Computed values

Within HSE06, H_i near the interface of nitrided SiO2 with polar-face 4H-SiC (SiO2/C-face 4H-SiC(000-1) after nitridation, within the amorphous SiO2 layer 0.2 Å from interface 2, q = +1: bound to 1 N, q = -1: bound to 1 C) (remark: one site in one model; includes a wider rearrangement of the stack; its rebonding leaves an atom further out short of a bond; this method missed its lab check) is found to have an effective correlation energy U_eff at charge state 0 of -0.29 eV. near-interfacial O_i defect in an a-HfO2/a-InGaZn4O7 stack (a-HfO2 side, 2.4 Å from interface 1, nearest neighbors 3 Hf and 1 O (q = +2), 4 Hf (q = -2)) was studied in TASK (remark: one site in one model; includes a wider rearrangement of the stack; the defect moves or rebonds away from this site; not converged with the cell's size; the same calculation in HSE06 missed its lab check), where its effective correlation energy U_eff at charge state -1 equals -1.61 eV. a Si vacancy near the interface of HfO2/SiO2 on (110)-oriented Si (2.7 Å into the Si from interface 4, the lower (110) face of Si against SiO2, at a site bonded to 4 Si) was studied in r2SCAN (remark: one site in one model; a nearby site is lower; a lower state of another sort isn't counted; not converged with the cell's size; the same calculation in HSE06 missed its lab check), where its effective correlation energy U_eff at charge state +1 equals 0.19 eV and its effective correlation energy U_eff at charge state 0 equals 0.43 eV.